Formula; Symmetry; Theory; Remark; Mean Ga–neighbor distance (8 nearest neighbors) [angstrom]
Sc3Ti2GaCo6; Immm; r²SCAN; doubtful; 2.678